formula, symmetry, method, result
RaSi6ON8, Imm2, r2SCAN, conduction-band effective mass along a 0.86 m_0; electron effective mass along c 0.88 m_0; effective mass of electrons along the crystallographic b axis 1.2 m_0
cobalt niobate, C2/m, r2SCAN+U, effective mass of electrons along the crystallographic b axis 0.83 m_0; electron effective mass m_e* at 10° from a 3.1 m_0; electron m* at 10° relative to the a–b plane normal 16 m_0